PtSeTe in P3m1 / PBE+D3(BJ) / formation enthalpy -0.38 eV per atom
RuCoPdSi6 in P3m1 / PET-OMat-S (machine-learned potential) / formation enthalpy -0.32 eV per atom
BaCa2F6 in P-3m1, P3m1 configuration, 17% heteroatomic pairs / PET-MAD-S 1.6+D3(BJ) (machine-learned potential) / formation enthalpy -4.24 eV per atom
Cd2ZnSe3 in P3m1 / rev-vdW-DF2 (remark: doubtful: it includes the strain energy of another functional's geometry) / formation enthalpy -0.57 eV per atom
Au3Sn2Cu2Al2 in P3m1 / PBEsol / formation enthalpy -0.14 eV per atom
PtAgNiAl in Pmmm / AM05 / formation enthalpy -0.41 eV per atom
Hf2Si3C5 in R3m / rev-vdW-DF2 / formation enthalpy 0.38 eV per atom
CdSnPSb in R3m / PET-OMAD-S (machine-learned potential) / formation enthalpy 0.11 eV per atom